First-principles data

transition-state theory on ωB97M-V//r2SCAN+rVV10 gives TiBr4 adsorbed on amorphous SiO2 with 4.1×10¹⁴ OH/cm² (1.45 nm² slab cell, gas phase at 10 Pa) (remark: not checked against measurements; one patch of a glass that a learned potential made; the reference surface relaxed to a lower form; the slab has a lower form) a lg θeq for molecular adsorption at 250 °C, with no reactions considered of -7.0.